Calculated properties

low-density a-InGaZnO₄ (ρ = 4.75 g/cm³), O atom (neighbours Zn at 1.92 Å (which has 4 O), In at 2.04 Å (4 O), In at 2.11 Å (5 O); 3.0 Å from the defect) at an O vacancy (charge 0; the missing O was bonded to 2 In and 1 Ga; nearest metals Ga at 1.6 Å, In at 1.8 Å, In at 2.4 Å, Ga at 3.4 Å and In at 3.6 Å)
functional: HSE06 on r2SCAN geometries
remark: such values missed their lab check; a learned potential made the glass
¹⁷O quadrupolar coupling constant C_Q: 5.10 MHz
EFG asymmetry parameter η: 0.57

β-Si₃N₄, Ge_{Si}, charge -1, spin 1/2, about Cs symmetry, nucleus: Si with 4 N at 1.70 to 1.75 Å, 3.15 Å from the atom with the most spin
functional: r2SCAN on HSE06 geometries
remark: this charge is never the stable one
∫(ρ↑ − ρ↓) dV over the atom's Voronoi cell: 0.009 electrons

gas-phase reaction ScCp2(SH) → ScCp2 + SH
functional: a collision-limit estimate on r2SCAN-D4//PBE0-D3(BJ)
remark: not checked against measurements
upper bound on log10(k∞/s⁻¹) at 200 °C: -23.2
upper bound on log10(k∞/s⁻¹) at 300 °C: -16.1
upper bound on log10(k∞/s⁻¹) at 400 °C: -11.0

SiC [No. 216], lattice C atom given an initial recoil energy, PKA bonded to 4 Si, 184-atom supercell, 0 K, recoil along [0.75 0.4 1], 54° from the direction to a bonded neighbor, impact parameter 1.0 Å relative to the C atom 2.9 Å ahead
functional: r2SCAN molecular dynamics
maximum excursion d_max of the primary knock-on atom (PKA) following a recoil of 29.7 eV: 5.98 Å

reaction Si(CH3)(N(C(CH3)(NCH3))(CH3))* → Me-amd* + SiCH3* on Ni(111), Me-amd: N,N'-dimethylacetamidinate
functional: harmonic transition-state theory on r2SCAN+rVV10//rev-vdW-DF2
remark: the same calculation in rev-vdW-DF2 missed its lab check on barriers
log10 of the forward rate coefficient in s⁻¹ at 200 °C: 10.0
log10 of the forward rate coefficient in s⁻¹ at 300 °C: 10.5
log10 of the forward rate coefficient in s⁻¹ at 400 °C: 10.8
log10(k_rev/s⁻¹) at 300 °C, per site at unit coverages: 7.8

clean Mo(110) surface, surface Mo atom (bonded to 10 Mo, and to Cl of the adsorbate; level with the adsorbate-free surface's top heavy atom; one of 6 alike) beside intact adsorbed TiCl4, adsorbed at an areal density of 0.89/nm²
functional: r2SCAN+rVV10
remark: partly dissociated, with a bond stretched by over 18%; at best metastable, as a reacted form is lower
shortest Mo–Mo bond length: 2.66 Å
longest Mo–Mo bond: 3.18 Å
molybdenum–chlorine bond distance to the adsorbate: 2.75 Å

clean Ru(0001) surface, reaction C2H5S* → C2H5* + S* at a full inhibitor layer of ethanethiol (bound by EtSH → C2H5S* + ½ H2; 6.3 per nm²), cell footprint 1.57 nm²
functional: transition-state theory on rev-vdW-DF2//r2SCAN+rVV10
remark: r2SCAN+rVV10 missed its lab check on layers' densities and losses; its electronic state is in doubt; the products may lie far above their lowest places
log10 of the back-reaction rate constant in s⁻¹ at 250 °C: 5.7

hydroxylated MgO(111) (13.1 bridging OH/nm²), Hf atom (in Cl3Hf; bonded to 3 Cl, and to 3 O of the surface) of the adsorbed product of the step O-H* + HfCl4 → O-HfCl3* + HCl, adsorbed at an areal density of 1.09/nm²
functional: r2SCAN+rVV10
remark: the product may have lower forms
shortest Hf–Cl bond length: 2.41 Å
length of the longest hafnium–chlorine bond: 2.52 Å
shortest adsorbate–surface Hf–O distance: 1.93 Å
maximum bond length r_max(Hf–O_surf): 2.25 Å
height along the surface normal, measured from the adsorbate-free slab's topmost heavy atom: 1.6 Å

wurtzite AlN with Zn on 8.33% of the cation sites and Sn on 8.33% of the cation sites, stress-free, one quasi-random Al40Zn4Sn4N48 cell
functional: HSE06 hybrid DFT
remark: not checked against measurements
lattice constant a: 3.151 Å
lattice constant c: 5.046 Å

OH-terminated SiO₂(101) (α-cristobalite, single silanols, 4.9 OH nm⁻²), etch step (*NH)(*O)2SiF + HF(g) + NH3(g) → (*NH)(*O)SiF2 + *OH + NH3(g) (HF breaking the Si-O back bond, with NH3 as the proton's relay; NH in place of one of the site's O neighbours), computational cell spanning 1.63 nm² in the surface plane
functional: transition-state theory on HSE06-D3(BJ)//r2SCAN+rVV10 with a ωB97M-V cluster correction
remark: r2SCAN+rVV10 missed its lab check on barriers; a barrierless path may exist; a lower adsorbed state, with the proton already passed, may exist; the products lie above the transition state; the saddle may be that of another motion
log₁₀[k(25 °C)/s⁻¹] for reaction from the adsorbed complex: -5.9
log₁₀[k(250 °C)/s⁻¹] for reaction from the adsorbed complex: 2.0
log₁₀[k(600 °C)/s⁻¹] for reaction from the adsorbed complex: 6.2

Sn(NMe2)4 adsorbed on Si(111), with one H on each top Si atom, coverage 0.87 per nm², intact
functional: r2SCAN+rVV10
remark: not checked against measurements
adsorption energy (negative if bound): -0.49 eV

clean Si(001)-(2×1), reaction AsH3(g) → AsH2* + H* (dissociative adsorption; AsH2 goes to the Si atom and H to the Ge atom) at the two atoms of one dimer (bare Si and bare Ge), cell cross-section 2.36 nm² parallel to the surface
functional: transition-state theory on rev-vdW-DF2//r2SCAN+rVV10
remark: r2SCAN+rVV10 missed its lab check on barriers
lg(k/s⁻¹), adsorbed state → TS, at 800 °C: 9.6
lg(k/s⁻¹), adsorbed state → TS, at 1000 °C: 10.1

a shorted capacitor of tetragonal (P4mm) BaTiO3 (001) between RuO2-ended SrRuO3(001) electrodes, 13 cation planes thick, ending in BaO, cubic perovskite SrRuO3 strained to fit the film, abrupt single-domain model, planes counted from the interface that the polarization points away from
functional: r2SCAN+rVV10
remark: not checked against measurements
Fermi-level density of states of cation layer 1: 0.024 per eV per cation
Fermi-level density of states of cation layer 2: 0.030 per eV per cation
Fermi-level density of states of cation layer 3: 0.00094 per eV per cation
Fermi-level density of states of cation layer 4: 0.0015 per eV per cation
Fermi-level density of states of cation layer 5: 2.3e-05 per eV per cation
Fermi-level density of states of cation layer 6: 5.3e-05 per eV per cation

gaseous RuH(PF3)4, name: hydridotetrakis(trifluorophosphine)ruthenium
functional: ωB97X-D3(BJ)
Hirshfeld partial charge on ruthenium: -0.03 e
Hirshfeld partial charge on hydrogen: -0.08 e
least positive Hirshfeld charge on one trifluorophosphine ligand: 0.01 e
most positive Hirshfeld charge on one trifluorophosphine ligand: 0.04 e
Hirshfeld spin density on Ru: 0.60
Hirshfeld spin density on H: 0.01

cubic diamond (C), migration of the Fe interstitial, path: the lowest for long-range travel, charge 0
functional: r2SCAN meta-GGA
migration energy ΔEm: 1.10 eV

monoclinic HfO₂, Mn_{Hf}, +2 charge state, S = 5/2, symmetry close to C1
functional: DD-PBE0 on HSE06 geometries
total spin population on the Hf atoms: -0.04 electrons
total spin population on the Mn atoms: 2.92 electrons
total spin population on the O atoms: 2.11 electrons

gaseous BF3(OH2), name: aquatrifluoroboron
functional: ωB97M-V//ωB97X-D3(BJ)
remark: not checked against measurements
ionization energy (adiabatic, cation in loosely held pieces): 12.12 eV
adiabatic electron affinity (AEA) with the anion as a loose complex of fragments: 0.06 eV

amorphous indium gallium oxide with an atomic In:Ga ratio of 2:1, O atom (neighbours Ga at 1.86 Å (which has 3 O), In at 2.09 Å (6 O), In at 2.29 Å (5 O), In at 2.37 Å (6 O); 2.78 Å from the defect) at an O vacancy (charge +1; the missing O was bonded to 1 In and 2 Ga; nearest metals Ga at 1.8 Å, Ga at 2.1 Å, In at 2.3 Å, In at 3.1 Å and In at 3.5 Å)
functional: r2SCAN meta-GGA
remark: a learned potential made the glass; it may ionize in a larger cell; this form is never the stable one in HSE06
s-channel spin population in the atom's projector augmented-wave sphere: 0.005 electrons
p-orbital spin population in the atom's PAW sphere: 0.055 electrons

the gas-phase dissociation SiPh(OMe)3 → Si(OMe)3 + Ph
functional: PBE0-D3(BJ)//ωB97X-D3(BJ)
remark: not checked against measurements
D_0: 4.41 eV

Cu [No. 225], pair of substitutional Cl and F atoms on the Cu sublattice, 108-site supercell, 2.67 Å apart, on lattice sites 2.53 Å apart, sharing no host neighbours
functional: r2SCAN meta-GGA
relaxation volume change ΔV_rel on pairing: 0.2 Å^3
maximum displacement d_max of the host atoms: 0.15 Å
Cl Bader charge: -0.57 e
minimum Cl-Cu distance: 2.43 Å
offset Δr(Cl) from the lattice site: 0.47 Å
F Bader charge: -0.76 e

Pd₂Si (palladium silicide) [No. 189], free-standing [2-1-10] NW (diameter 0.58 nm), 12-atom Pd₈Si₄ repeat unit
functional: RPBE on rescaled r2SCAN geometries
remark: partly reconstructed from the ideal cut
smearing-broadened DOS(EF) for an in-gap Fermi level: 0.842 states/(eV atom)

Ir(111)-(2×2)-O (θ = 1/4, fcc sites), surface O atom (bonded to Ir, and to C of the adsorbate; 0.8 Å above the adsorbate-free surface's top heavy atom) beside reacted acetic acid (split into C2H3O (on Ir and O) and OH (on Ir)), adsorbed at an areal density of 0.98/nm²
functional: r2SCAN ΔSCF on r2SCAN+rVV10 geometries
remark: other products may be lower
O 1s core-level binding energy relative to EF (calibrated against one experimental peak): 531.10 eV

the gas-phase reaction SrBr2 → SrBr + Br
functional: ωB97M-V//PBE0-D3(BJ)
remark: not checked against measurements
ΔH_diss(298 K) of the bond: 417.8 kJ/mol
ΔGr at 298 K and 1 bar: 385 kJ/mol
ΔGr at 500 K and 1 bar: 361 kJ/mol
ΔGr at 700 K and 1 bar: 338 kJ/mol

decomposition of surface-bound HCOOH to surface-bound HCOO and H on Rh(111) with 4.0 coadsorbed C atoms per nm², 1.01 nm² of surface per periodic cell
functional: harmonic transition-state theory on optB88-vdW//rev-vdW-DF2
remark: the same calculation in rev-vdW-DF2 missed its lab check on clean surfaces' barriers; any barrier to entering the layer is left out
log10 of the unblocked reaction probability per gas-surface encounter at 300 °C (no blocking by the layer): -1.3